DFT results

Gd4Ti3O12 (space group P-1) / r²SCAN / modulus of elasticity in shear: 79 GPa / Young's modulus E: 208 GPa
Sc2Ni2SnTe (space group P-4m2) / r2SCAN+rVV10 / mass density: 6.74 g/cm³ / energy relative to competing phases: 11 meV atom⁻¹ / cohesion energy: 4.92 eV atom⁻¹
NiIn2O4 (space group P4_122) / r2SCAN+U / mean atomic volume: 12.4 A^3/atom
NaSc2HfO2N2 (space group R-3m) / r2SCAN+rVV10 / modulus of elasticity in shear: 116 GPa / Young's modulus E: 281 GPa
AgMgGaSe3 (space group Cm) / r2SCAN+rVV10 / modulus of elasticity in shear: 15 GPa / Young's modulus E: 42 GPa
(114) ScCuAl4 surface (space group I4/mmm) / r²SCAN / work function φ: 4.19 eV
TaMoCN (space group P3m1) / r²SCAN / mean atomic volume: 10.6 A^3/atom
Cu2CdSiSe2S2 (space group C2) / DD-RSH-CAM with spin-orbit coupling / theoretical bandgap: 2.39 eV
(100) NiGeO3 surface (space group C2/m) / r2SCAN+U / ionization potential: 6.86 eV
K2HfReO6 (space group R-3m) / r2SCAN+rVV10 / mean atomic volume: 14.2 A^3/atom
Li2MgSnTe4 (space group I-4) / r2SCAN+rVV10 with the gap of HSE06, with independent particles / thin-film extinction coefficient (k) at λ = 248 nm: 1.64 / 248 nm refractive index (RI) of the film: 2.91
(112) Pb2FeOsO6 surface (space group Imma) / r²SCAN / surface energy σ: 0.63 J/m²